Simulation summary

Calculations on LaMoO₃ (#62) with Boltzmann equation in r²SCAN+U yield a proportion of κ_lat due to intermode phonon tunnelling at 300 K (Boltzmann transport, r²SCAN+U) of 7.15 % and a mean fractional linewidth ⟨Γ/ω⟩ at T = 300 K from the r2SCAN+U phonon Boltzmann equation of 2.20 %.